Compound	Symmetry	Case	Method	Remark	Result
SnGeSe2	Pmc21	2D form, 3 ML	DFT (PBE)	doubtful	electron affinity 4.3 eV
rock-salt ScSb	Fm-3m	(001) surface, 8.8 Å film	DFT (PBE)	-	mean nearest-neighbour distance 2.887 Å; slab thickness d between the centres of the outermost atoms 6.100 Å; min. internuclear distance 2.829 Å